## a-HfO2 (6.7 OH/nm²), HfCl4 adsorbed on a full inhibitor layer of methanethiol (bound by MeSH + OH* → CH3S* + H2O; 3.3 per nm²), less one molecule per cell,, 1.19 nm² surface unit cell
transition-state theory on rev-vdW-DF2//r²SCAN+rVV10 results
remark: not checked against measurements; one patch of a glass that a learned potential made; with estimated vibrations
Arrhenius activation energy of molecular desorption at 250 °C: 1.25 eV
log10(k_des/s⁻¹) for molecular desorption at 150 °C: 2.9
log10(k_des/s⁻¹) for molecular desorption at 250 °C: 5.7
log10(k_des/s⁻¹) for molecular desorption at 350 °C: 7.7

## SiOCH model surface of methylated a-SiO2 (2.8 Si-CH3/nm², 1.4 OH/nm²), reaction O-H* + AlHMe2 → O-AlHMe* + CH4 (AlHMe2 = hydridodimethylaluminium) at a full inhibitor layer of (dimethylamino)trimethylsilane (bound by SiMe3(NMe2) + H* → SiC3H9* + C2H7N; 0.7 per nm²), in-plane cell area 1.45 nm², pressure of the gas 10 Pa
transition-state theory on HSE06-D3(BJ)//r²SCAN+rVV10 results
remark: not checked against measurements; one patch of a glass that a learned potential made; the slab may have a lower form; with estimated vibrations
log10 of the surface reaction rate constant relative to the adsorbed state, k in s⁻¹, T = 250 °C: -1.2

## clean Cu(111), reaction Ru(dmpd)2 → Ru(dmpd)* + dmpd* (Ru(dmpd)2 = bis(2,4-dimethylpentadienyl)ruthenium), 1.48 nm² surface unit cell
optB88-vdW//r²SCAN+rVV10 results
remark: r2SCAN+rVV10 missed its lab check on barriers; from a constrained structure, not a true saddle
activation energy from the adsorbed state: 1.78 eV
apparent barrier (transition state vs. separated reactants): 0.77 eV

## clean W(110), reaction MoOF4 → MoF4* + O* at a full inhibitor layer of butanethiol (bound by BuSH → C4H9S* + ½ H2; 6.1 per nm²), less one molecule per cell,, 1.48 nm² surface unit cell
optB88-vdW//r²SCAN+rVV10 results
remark: not checked against measurements; the reference layer relaxed to a lower form; the top may be a constrained point on the way into the layer
apparent barrier (transition state vs. separated reactants): -1.42 eV
ΔE‡ shift of the TS level by the inhibitor (inhibited − uninhibited, best site on each): 2.21 eV